{"formula": "AuPt₅", "sg": "C2/m", "case": "at 16 GPa", "xc": "DFT (r2SCAN)", "elastic Debye temperature [K]": 244.1}
{"formula": "InLaNa₂Se₄", "sg": "P2/m", "case": "on the lattice of Na2LaBiSe4", "xc": "DFT (PBEsol)", "elastic Debye temperature [K]": 215.7}
{"formula": "Rh5RuAl6", "sg": "Cmmm", "xc": "hybrid DFT (HSE06)", "elastic Debye temperature [K]": 564.9}
{"formula": "Mg₄Te₅Zn", "sg": "R3m", "xc": "DFT (PBEsol)", "elastic Debye temperature [K]": 187.3}